Computed values

HSE06 on r2SCAN geometries predicts that a Zn atom (bonded to 4 O and 1 H; to 4 O without the defect; 1.77 Å from the defect) at two interstitial H from a split H2 (charge 0; as one H on metal and a hydroxyl; the metals nearest to either H are Zn at 1.7 Å, Zn at 1.8 Å, In at 2.7 Å, Zn at 2.7 Å and Zn at 2.7 Å) in amorphous indium gallium zinc oxide with an atomic ratio of In:Ga:Zn = 5:1:6 (remark: such values missed their lab check; a learned potential made the glass; the sign means little, as η is near 1) has a quadrupole coupling C_Q of ⁶⁷Zn of 7.2 MHz.
optB88-vdW//rev-vdW-DF2 gives the reaction SiH3Cl* → SiH2Cl* + H* on Si-terminated PtSi(011) (axes b < a < c) precovered with 3.8 CH3 per nm² (1.58 nm² cell) (remark: the same calculation in rev-vdW-DF2 missed its lab check on clean surfaces' barriers; any barrier to entering the layer is left out) an energy of the transition state relative to the gas-phase reactant of -0.15 eV.